| crystal | space group | case | theory | remark | result |
|---|---|---|---|---|---|
| the reaction AlCl3* → AlCl2* + Cl* on Al/Cu-terminated η2-CuAl(001) (axes b < c < a) | - | - | r2SCAN+rVV10//rev-vdW-DF2 | the same calculation in rev-vdW-DF2 missed its lab check | activation barrier from the adsorbed reactant 0.76 eV; energy of the transition state relative to the gas-phase reactant -1.62 eV |
| Ta5N6 | P63/mcm | Rh_Ta center, most stable of the symmetry-inequivalent sites | DFT (r2SCAN) | - | Bader charge of Rh 0.67 e; magnetic moment of Rh 1.25 μB; relaxation volume 2.3 Å³; shortest Rh-N distance 2.23 Å; shortest Rh-Ta distance 2.78 Å |
| bare cubic TaN(100), distorted | - | surface Ta atom (bonded to 5 N, and to Ru of the adsorbate; level with the adsorbate-free surface's top heavy atom) beside intact adsorbed Ru(EtCp)2, coverage 0.65 per nm² | PBEsol ΔSCF on r2SCAN+rVV10 geometries | its lab check passed, but had no case like this; the thin slab distorts; the surface is metastable, as it has a lower form; a lower magnetic state wasn't used; partly dissociated, with a bond stretched by over 18%; the slab is probably too thin, so it may be 0.4 eV off; its calibration, in a metal, may not carry over; a bond of the surface opens | core-level Ta 4f7/2 binding energy (from the Fermi level, calibrated to one measured line) 23.70 eV |
| reaction IrCp(CO)2* → Ir(cyclo[CCHCHCHCH])(CO)2* + H* on Ir(211) precovered with 5.5 H per nm² | - | A = 1.82 nm² | harmonic transition-state theory on r2SCAN+rVV10//rev-vdW-DF2 | the same calculation in rev-vdW-DF2 missed its lab check on clean surfaces' barriers; may be too fast, as any rise to the separated fragments isn't counted | log10 of the reaction probability per collision from the gas (300 °C, if the layer doesn't block it) 0.0 |
| the reaction Rh(acac)(CO)2(g) + 2 O3(g) → Rh(s) + 3 CO2(g) + 4 CO(g) + 7/2 H2(g) | - | acac: acetylacetonate | r2SCAN+rVV10//rev-vdW-DF2 | this method missed its lab check, putting depositions too far uphill | electronic reaction energy -10.23 eV; reaction free energy with each gas at 1 bar (200 °C) -15.88 eV; reaction free energy with each gas at 1 bar (300 °C) -16.88 eV; reaction free energy with each gas at 1 bar (400 °C) -17.88 eV |
| the reaction Al(CH3O)Cl* → Al(CH3O)* + Cl* on Al-terminated D023-ZrAl3(110) | - | - | harmonic transition-state theory on r2SCAN+rVV10//rev-vdW-DF2 | the same calculation in rev-vdW-DF2 missed its lab check on barriers | log10 of the forward rate constant in s⁻¹ (200 °C) 4.2; log10 of the forward rate constant in s⁻¹ (300 °C) 5.6; log10 of the forward rate constant in s⁻¹ (400 °C) 6.6; log10 of the backward rate constant in s⁻¹ (300 °C, per site at unit coverages) 10.3 |
| (CH3)3CNH2 adsorbed on Ru(0001) precovered with 1.3 dmpd per nm² | - | 1.59 nm² cell, dmpd: 2,4-dimethylpentadienyl | RPBE//rev-vdW-DF2 | the same calculation in rev-vdW-DF2 missed its lab check on clean surfaces | adsorption energy (negative if bound) -0.05 eV |
| vacant O site near the interface of SiO2 on both polar faces of Al0.25Ga0.75N | - | a-SiO2, 1.4 Å from interface 1 on metal-polar Al0.25Ga0.75N(0001), 1 Ga + 2 Si nearest neighbours | TASK | one site in one model; a metastable level in HSE06; includes a wider rearrangement of the stack; the same calculation in HSE06 missed its lab check | transition level above valence band of Al0.25Ga0.75N (-1/-2) 2.56 eV |
| the reaction CH3NH2* → CH3* + NH2* on Al/Ru-terminated RuAl(110) | - | - | harmonic transition-state theory on r2SCAN+rVV10//rev-vdW-DF2 | the same calculation in rev-vdW-DF2 missed its lab check on barriers; the slab's lower magnetic state isn't used | log10 of the forward rate constant in s⁻¹ (200 °C) -8.3; log10 of the forward rate constant in s⁻¹ (300 °C) -4.6; log10 of the forward rate constant in s⁻¹ (400 °C) -2.0; log10 of the backward rate constant in s⁻¹ (300 °C, per site at unit coverages) -8.4; log10 of the reaction probability per collision from the gas (300 °C) -10.0 |
| the gas-phase protolysis MoBr4 + HCl → MoBr3Cl + HBr | - | - | transition-state theory with Eckart tunneling on PW6B95-D3(BJ)//ωB97X-D3(BJ) | the same calculation in ωB97M-V missed its lab check on rates; part of the path wasn't followed, so the barrier may be higher | log10 of the rate constant in cm³ molecule⁻¹ s⁻¹ (100 °C, high-pressure limit) -21.1; log10 of the rate constant in cm³ molecule⁻¹ s⁻¹ (200 °C, high-pressure limit) -19.2; log10 of the rate constant in cm³ molecule⁻¹ s⁻¹ (300 °C, high-pressure limit) -17.9; log10 of the rate constant in cm³ molecule⁻¹ s⁻¹ (400 °C, high-pressure limit) -17.0 |
| HfF4(100) | - | ligand transfer F* + Al(C2H5)3 → C2H5* + AlF(C2H5)2, which hands C2H5 to a top Hf atom (originally bonded to 6 F), cell area 1.52 nm² | r2SCAN+rVV10 | - | C-Hf distance at the transition state (a bond that the reaction forms) 2.21 Å; Al-F distance at the transition state (a bond that the reaction forms) 1.76 Å; Al-C distance at the transition state (a bond that the reaction breaks) 2.89 Å; F-Hf distance at the transition state (a bond that the reaction breaks) 2.15 Å; lower bound on the transition state's imaginary frequency 80 cm-1 |
| rhombohedral perovskite LaAlO3 | - | (Ca_La–Si_Al) defect complex, charge 0, atom: Si with 6 O at 1.79 to 1.83 Å, part of the defect | PBEsol ΔSCF on r2SCAN geometries | such values missed their lab check; the frozen core may make Si's shifts 10 to 20% too large | core-level Si 2p binding-energy shift (relative to Si on Al's site at charge +1) -0.12 eV |
| encounter complex for gas-phase conversion of CuI and SiH(CH3)3 into CuH and SiI(CH3)3 by ligand exchange | - | total electron spin 0 | ωB97X-D3(BJ) | - | Si-I distance (bond that the reaction forms) 4.65 Å; Si-I Mayer bond order (bond that the reaction forms) 0.00 |
| Cl_O in amorphous In-Ga-Zn-O (In:Ga:Zn = 3:1:1) | - | oxygen site, original nearest neighbors: Ga 1.87 Å, In 2.18 Å, In 2.25 Å, In 2.30 Å | HSE06 (relaxed in HSE06) | a learned potential made the glass; not checked against measurements; one site in one model | Fermi level, counted upwards from the conduction band minimum, at which the ion takes two electrons and parts into a neutral O vacancy and a distant ion (charge +1) 0.38 eV |
| a single Sb adatom at a close-packed step of Ta(110) | - | - | r2SCAN+rVV10 | not checked against measurements; the slab's magnetism may be an artefact | adsorption energy at the step's foot, from the free atom (negative if bound) -5.565 eV |
| clean NiSi(010) surface (indexed in Pnma with b as the shortest axis) | - | surface Ni atom (bonded to 6 Si, and to Ti of the adsorbate; 1.5 Å below the adsorbate-free surface's top heavy atom; one of 2 alike) beside intact adsorbed TiI4, 0.89 nm⁻² coverage | r2SCAN ΔSCF on r2SCAN+rVV10 geometries | its lab check passed, but had no case like this; the thin slab distorts; the surface is metastable, as it has a lower form; partly dissociated, with a bond stretched by over 18%; at best metastable, as a reacted form is lower | core-level Ni 2p3/2 binding-energy shift (relative to the substrate's own line) -0.43 eV; initial-state part of the Ni 2p3/2 shift (relative to the substrate's own line) -0.38 eV; final-state (screening) part of the Ni 2p3/2 shift (relative to the substrate's own line) -0.05 eV |